## CoNi3Si4 (cobalt nickel silicide) [R3, No. 146], [0001], [11-20] shear strain component = +4.5%
DFT-LDA results
DOS within ~0.2 eV of E_F: 0.272 states/eV per atom
E(ε) − E(0): 5.614 meV atom⁻¹
shear stress component: 3.608 GPa

## ordered W0.5Mo0.5Te2 [P-3m1, No. 164], under biaxial strain of +0.8% in the (0001) plane
GGA-PBEsol results
calculated minimum vertical band gap: 0.849 eV

## GaS, sheet, +1.2% biaxial strain in its plane
PET-OMat-S (machine-learned potential) results
wavenumber of the lowest-lying optical phonon at the Brillouin zone centre (negative if imaginary): 67.09 1/cm

## La2Au4GaSb (lanthanum gold gallium antimonide) [R-3m, No. 166]
PET-MAD-S 1.6 (machine-learned potential) results
remark: without LO-TO splitting
top zone-centre optical mode: 147 1/cm

## AlC4SiTi6 [P-6m2, No. 187], under biaxial strain of +1% in the (0001) plane
r²SCAN results
E(ε) − E(0): 2.873 meV atom⁻¹
half-trace of the in-plane stress tensor (compression negative): 3.929 GPa

## ordered Al1.5Ga0.5O3 [R3, No. 146]
PET-OMat-S (machine-learned potential) results
average volume per atom: 9.1 Å³/atom

## ordered Sn0.5Si0.5O2 [Fmmm, No. 69]
rigid-ion Morse (force field) results
wavenumber of the lowest-lying optical phonon at the Brillouin zone centre (negative if imaginary): -81.08 1/cm

## K6ZnS4 (potassium zinc sulfide) [P63mc, No. 186]
GGA-PBE results
average volume per atom: 29.6 Å³/atom

## FeNi2O4 (iron nickel oxide) [Fd-3m, No. 227]
PBE+U results
largest atomic spin magnetic moment: 4.180 Bohr magnetons

## ordered Ga0.5Al0.5As [P3m1, No. 156], -2.4% biaxial strain in (0001), no Poisson relaxation
GGA-PBEsol results
remark: without LO-TO splitting
top zone-centre optical mode: 376 1/cm

## Sr4AuInN2 [Amm2], +2.4% uniaxial strain along [100]
SevenNet-l3i5 (machine-learned potential) results
E(ε) − E(0): 2.427 meV atom⁻¹
axial stress under uniaxial loading (tensile positive): 1.260 GPa

## NaBS2 (sodium metathioborate) [P21/c, No. 14], under biaxial strain of +2.25% in the (001) plane
GGA-PBEsol results
largest B–ligand distance in the first coordination shell: 1.865 Å
strain component in the direction normal to (001): -2.621 %

## Pb3HfNb2O9 [Cmmm]
MACE-MPA-0 (machine-learned potential) results
enthalpy of formation: -2.27 eV per atom

## BaPbRu2O6 (barium lead ruthenium oxide) [Imm2, No. 44]
r²SCAN results
magnetic moment per atom: 0.40 μB/atom

## ordered Cd0.5Mg0.5Se [P3m1, No. 156]
PBE0@PBE results
calculated minimum vertical band gap: 2.832 eV

## GeSiO4 [C2]
vdW-DF-cx results
calculated minimum vertical band gap: 4.189 eV

## LiNbS3 [R3c]
GGA-PBE results
electron effective mass m*: 0.64 m0

## Nb2CAs MAX phase [P63/mmc]
GGA-PBEsol results
DOS within ~0.2 eV of E_F: 0.363 states/eV per atom

## CGeSiSn [R3m, No. 160]
rev-vdW-DF2 results
cell parameter a: 3.344 Å
lattice parameter c: 45.32 Å
calculated density: 5.254 g/cc
average nearest-neighbor distance: 2.189 Å

## Al2Ga2InN6Sc [Cm, No. 8]
HSEsol results
calculated bandgap energy: 3.18 eV

## LiLaPbP2 (lithium lanthanum lead phosphide) [Pmmm, No. 47], +1.5% [100] uniaxial strain
PET-MAD-S 1.6 (machine-learned potential) results
average volume per atom: 22.4 Å³/atom

## KFe2BiAs [I4mm], +2.25% biaxial strain in the (100) plane
GGA-PBEsol results
average volume per atom: 21.4 Å³/atom

## InGaO3 (indium gallium oxide) [I4/mcm, No. 140], under an applied pressure of 3 GPa
GGA-PBE results
calculated minimum vertical band gap: 0.523 eV
experiment: InGaO3 (β-Ga2O3 type, C2/m) at ambient pressure: band gap = 3.3 eV (approximate)

## BaSrZr2O6 (barium strontium zirconium oxide) [Fm-3m, No. 225], [110], [001] shear strain component = +2.25%
GGA-PBEsol results
average nearest-neighbor distance: 2.244 Å
min. O–1NN distance: 2.076 Å
largest O–ligand distance in the first coordination shell: 2.077 Å

## Li2AlGa2As (lithium aluminum gallium arsenide) [P3m1, No. 156], under biaxial strain of -1.5% in the (10-10) plane
PET-OMat-S (machine-learned potential) results
average volume per atom: 18.0 Å³/atom

## ordered Mg0.75Zn0.25O [R-3m, No. 166], +0.5% [11-20] uniaxial strain
MACE-MPA-0 (machine-learned potential) results
remark: without LO-TO splitting
top zone-centre optical mode: 577 1/cm

## ordered Ge0.1875Si0.8125 [Cm, No. 8], under biaxial strain of +0.8% in the (001) plane
GFN1-xTB (tight binding) results
remark: doubtful
electron effective mass m*: 0.34 m0

## ordered NbAs0.5P0.5 [Imm2, No. 44], under biaxial strain of -1.5% in the (001) plane
DFT-LDA results
average volume per atom: 15.8 Å³/atom

## Pb3ZrHf2O9 (lead zirconium hafnium oxide) [P4mm, No. 99]
rev-vdW-DF2 results
electron effective mass m*: 0.32 m0

## intermetallic CoAgCu [P3m1, No. 156]
MACE-MPA-0 (machine-learned potential) results
compression modulus: 123 GPa

## ordered Mo0.5W0.5Ge [P21, No. 4]
r²SCAN results
DOS within ~0.2 eV of E_F: 0.625 states/eV per atom

## CsRbHfF6 (cesium rubidium hafnium fluoride) [P3m1, No. 156]
GGA-PBE results
average volume per atom: 19.9 Å³/atom